DFT results

NbC (#194) by r²SCAN => electronic density of states near the Fermi level (within about 0.2 eV) 0.216 states/eV per atom
ordered Cs0.5Rb0.5Fe2As2 (#12), ferromagnetic configuration by GGA-PBE => electronic density of states near the Fermi level (within about 0.2 eV) 0.821 states/eV per atom, spin polarization near the Fermi level -65.09 %, largest atomic spin magnetic moment 0.885 μB